First-principles data

Compound; Space group; Case; Theory; Remark; Result
Al2 Mo1 Ti3; P3̄m1; (112̄0) surface plane, 8.9 Å film; LDA; -; density of electronic states g(E) within roughly 0.2 eV on either side of the Fermi level 1.040 states/eV per atom
In2 N1 Ti2; R3̄m; (101̄1) surface plane, 8.1 Å film; r²SCAN; -; density of electronic states g(E) within roughly 0.2 eV on either side of the Fermi level 0.585 states/eV per atom
ScTeSe4; C2/m; sheet, 1 layer; mBEEF; -; density of electronic states g(E) within roughly 0.2 eV on either side of the Fermi level 0.511 states/eV per atom
Co1 Pt5; Cmmm; (010) surface plane, 17.4 Å film; PBEsol; -; "density of electronic states g(E) within roughly 0.2 eV on either side of the Fermi level 1.359 states/eV per atom; near-EF spin polarization -26.57 %; maximum site-projected spin moment 2.085 μ_B"
Cu6 Ni5; C2/m; (100) surface plane, 12.2 Å film; WC; -; density of electronic states g(E) within roughly 0.2 eV on either side of the Fermi level 1.320 states/eV per atom
In1 Mg1 Ni2; -; (101̄0) slab, about 11 Å thick (on the ordered crystal's own axes); r²SCAN; -; density of electronic states g(E) within roughly 0.2 eV on either side of the Fermi level 0.678 states/eV per atom
N1 Ta1 W1; P4/nmm; (100) surface plane, 9.2 Å film; r2SCAN+SOC; -; density of electronic states g(E) within roughly 0.2 eV on either side of the Fermi level 0.506 states/eV per atom
Ca3 Ga1 In2 Mg3; -; (101̄0) slab, about 14 Å thick (on the ordered crystal's own axes), with Ba for the outermost Ca; HSE06; doubtful; density of electronic states g(E) within roughly 0.2 eV on either side of the Fermi level 0.496 states/eV per atom
Ir3Zn2; R-3m; -; LDA; -; density of electronic states g(E) within roughly 0.2 eV on either side of the Fermi level 0.642 states/eV per atom
BaCa2Mg2In2; R-3m; (11-20) surface, 12.7 Å film; HSE06; -; density of electronic states g(E) within roughly 0.2 eV on either side of the Fermi level 0.545 states/eV per atom
In2Se; P-3m1; (10-11) surface, 8.9 Å film; LDA (VWN); -; density of electronic states g(E) within roughly 0.2 eV on either side of the Fermi level 0.367 states/eV per atom
Rh1 V4; C2/m; (010) surface plane, 4.1 Å film; PBEsol; -; density of electronic states g(E) within roughly 0.2 eV on either side of the Fermi level 1.241 states/eV per atom